Computed values

Calculations on the Cl_{Se} defect (site 7 of 8) in Mg3Cd2Zn3Se8 (Pm, #6) (1 out of 16) with DFT-HSE06 yield a calculated largest spacing between adjacent energy levels near the Fermi level of 1.934 eV and a calculated occupied-unoccupied gap of 0.000 eV. With DFT-HSE06, we obtain for the Cd_{Hg} defect in Mg2HgS3 (Fdd2, #43) (25% Cd doping) a calculated largest spacing between adjacent energy levels near the Fermi level of 2.874 eV and a calculated occupied-unoccupied gap of 2.874 eV. Calculations on the S_{Br} defect in a sheet of RhTeBr (1 out of 12) with DFT-HSE06 yield a calculated largest spacing between adjacent energy levels near the Fermi level of 1.054 eV, a calculated occupied-unoccupied gap of 1.054 eV, a cell spin magnetic moment of 1 μ_B and a maximum site-projected spin moment of 0.363 μ_B. With DFT-HSE06, we obtain for MgV2O5 (Cmcm, #63) a calculated largest spacing between adjacent energy levels near the Fermi level of 3.510 eV, a calculated occupied-unoccupied gap of 3.510 eV and a maximum site-projected spin moment of 0.775 μ_B.